Computed values

HSE06 on r²SCAN geometries run on amorphous ternary oxide containing gallium and zinc in a mole ratio of 1 to 1, O atom (bonded to 1 Ga and 3 Zn; 3.74 Å from the defect) at interstitial H (charge +1; as a hydroxyl; nearest metals Ga at 2.3 Å, Zn at 2.4 Å, Zn at 2.5 Å, Ga at 2.7 Å and Ga at 2.8 Å) (remark: such values missed their lab check; a learned potential made the glass) finished: ¹⁷O quadrupole coupling C_Q (eQV_zz/h) = 1.29 MHz
r²SCAN+rVV10 run on Pca2_1 ZrO₂ (111) slab in vacuum (3 cation layers), P along [001], double-sided H₂O adsorption (4 per face) with 1 H⁺ removed at P+ and re-adsorbed at P−, all per 46 Å² cell (remark: not checked against measurements; some molecules are loosely bound and turn easily; sensitive to the arrangement of H) finished: electron potential energy in vacuum outside the positive polar surface minus that outside the negative one = 0.72 eV
PBEsol run on a perfect crystal of fluorite CoSi2, pulled normal to (111) at 0 K with the lateral lattice held and no shear, in its smallest cell, which allows no slip, tension positive finished: normal component of stress at 18% extension = 28.8 GPa, normal component of stress at 21% extension = 31.7 GPa, normal component of stress at 24% extension = 33.6 GPa, normal component of stress at 25.5% extension = 33.9 GPa, normal component of stress at 26.25% extension = 33.8 GPa, normal component of stress at 27% extension = 33.4 GPa
B3LYP-D4/C-PCM run on first transition state for breaking the Ti-N bond of the cluster Ti(OH)₃-NHTi(OH)₃ (modelling the oxidised surface of titanium nitride) with H₃PO₄ in water, 3 further explicit waters, etchant at 1 mol/L, a path on which the metal first binds the new group; at this point: Ti-O forms finished: absolute value of the imaginary frequency = 64 cm-1, Ti-O distance (forming bond) = 2.793 Å, forming bond–leaving group bond angle = 85 °
rev-vdW-DF2 run on a 3-atom Pt cluster on monolayer 1T-PtSe2, lowest form found, unreacted with the surface (remark: the same calculation in r2SCAN+rVV10 missed its lab check; rests on an intact structure that is metastable against reacting with the surface; the program warned about an electronic state) finished: E_b = (E_slab + n E_atom − E_cluster/slab)/n = 3.79 eV
r²SCAN+rVV10 run on perovskite BaTiO3 with 1 Mg for Ti and 2 Nb for Ti in 8 formula units, lowest arrangement found, stress-free, space group Cm (remark: not checked against measurements) finished: Mg-site ECoN = 6, maximum Mg displacement from the ideal position = 0.03 Å, average bond length d_av of Nb = 1.989 Å, min. Nb bond length = 1.934 Å, Nb-site ECoN = 5.8, maximum Nb displacement from the ideal position = 0.09 Å
HSE06 run on Si vacancy containing 3 H atoms close to the interface between Si₂N₂O and the underlying Si(001), located in Si, interface 1 at a distance of 3.5 Å (remark: one site in one model; this method missed its lab check) finished: 29Si isotropic hyperfine interaction at the main spin-bearing atom, charge state 0 = -243.1 MHz
r²SCAN+rVV10 run on SiMe3Cl adsorbed on Si(111), with one OH on each top Si atom, coverage 0.87 per nm², intact (remark: an idealized termination) finished: net Bader charge of the adsorbate = 0.02 e, E_vac(after adsorption) − E_vac(before adsorption) = -0.26 eV
rev-vdW-DF2 run on cyclo[C(CH₂CH₃)(SiH₃)CHCHCHCH]* → (EtCp)* + SiH₃* on the Ni/Si-terminated NiSi(010) surface (axes b < a < c) finished: r(C···Si) of the scissile bond in the transition structure = 2.65 Å, magnitude of the TS imaginary frequency with the slab atoms held fixed = 267 cm-1, net QTAIM charge on the adsorbate in the transition state = -1.16 e, ZPE correction to E_a,fwd = -0.07 eV
r2SCAN run on monolayer TaOClI in the NbOI₂ structure, Cl on the upper side and I on the lower side, relaxed from a polar initial structure (remark: not checked against measurements; it has no polar well) finished: lattice parameter along the metal-oxygen chain axis = 3.855 Å, halogen-bridged-axis lattice constant = 7.122 Å, vertical distance between the topmost and bottommost atoms = 4.26 Å, metal-metal distance alternation across the halogen bridges, long minus short = 1.133 Å, step in the planar-averaged electrostatic potential, upper vacuum minus lower = -1.034 V
HSE06-D3(BJ)//r²SCAN+rVV10 run on otherwise bare InN(10-10), reaction H* + H* → H2(g) (recombinative desorption) at two top atoms that face each other across a trough (In-H and N-H), in-plane supercell area 1.61 nm² (remark: r2SCAN+rVV10 missed its lab check on barriers) finished: activation energy = 1.62 eV, activation energy of the reverse reaction starting from the adsorbed products = 0.06 eV, E_a,overall incl. desorption (largest energy increase from any state to a later one) = 1.73 eV
detailed balance with unit sticking on rev-vdW-DF2 run on AlH₂F on Al-terminated Ni₂Al₃(10-11) (remark: this method missed its lab check on binding energies) finished: log10 k_des(200 °C) in s⁻¹ = -6.6, log10 k_des(300 °C) in s⁻¹ = -2.5, log10 k_des(400 °C) in s⁻¹ = 0.4
r2SCAN run on In2O3 (Ia-3) with Pb on 1.56% of the In sites (4.8×10²⁰ cm⁻³), periodic array of neutral dopants, site beside 6 O, at the undoped r2SCAN lattice, site symmetry 2, no spin-orbit coupling (remark: not checked against measurements; another form is close in energy, and other methods may prefer it) finished: doping-induced valence band edge shift (aligned at the host cores) = -0.019 eV, Bloch spectral weight of the VB edge = 99 %, projection of the VBM state onto Pb = 0.0 %, host-core-aligned shift of the conduction band minimum (CBM) with doping = -0.146 eV, spectral weight retained by the conduction band edge = 93 %, Pb-projected weight of the conduction-band edge = 5.6 %
r2SCAN run on F_O defect in a-Ga-Zn-O (Ga/Zn = 2/1), O site, first coordination shell in the undefected structure: 2 Ga (1.82, 1.84 Å) + 1 Zn (1.95 Å) (remark: a learned potential made the glass; not checked against measurements; one site in one model; a lower form exists; includes a lasting rearrangement of the glass) finished: Fermi level, counted upwards from the conduction band minimum, at which the ion takes two electrons and parts into a neutral O vacancy and a distant ion (charge +1) = 0.08 eV
rev-vdW-DF2 run on amorphous SiO₂ with 4.1 OH/nm², band of the scissor of CH2 bonded to C and N (mixed with the antisymmetric deformation of CH3 bonded to C; antisymmetric deformation of CH3 bonded to N; the lower in wavenumber of 2 such; one mode per cell) at the reacting site before the step O-H* + (O)2Hf(NEtMe)2* → (O)3Hf(NEtMe)* + HNEtMe (earlier: Hf(NEtMe)4 binds at O-H and loses NEtMe as HNEtMe, then the grafted group loses NEtMe as HNEtMe to another O-H), 1.5 nm² per periodic cell (remark: not checked against measurements; one small patch, and a learned potential made the glass) finished: out-of-plane IR intensity per cell = 0.5 km/mol
ωB97M-V/C-PCM//B3LYP-D4 run on aqueous-phase rupture of the Si–O linkage by the HF₂⁻ ion in a silylated oxide or low-permittivity film modeled as the cluster Si(CH₂CH₂CF₃)(CH₃)₂-OSiH₃, 3 additional explicit waters, etchant concentration 1 mol/L, direct mechanism with no adduct formation, alternative to the lowest-energy path located (remark: this method missed its lab check) finished: maximum Gibbs energy rise from the reactants or any minimum to a later transition state at 25 °C = 103.3 kJ mol⁻¹